rev-vdW-DF2 predicts that a neutral S vacancy in WSSe (Pnnm) (24-atom cell, from the pure elements) has a defect formation energy of 3.55 eV. LDA gives trigonal Ga2AlAs3 (P31m, trigonal) a calculated widest gap near the Fermi level of 0.672 eV and a calculated gap between filled and empty levels of 0.672 eV.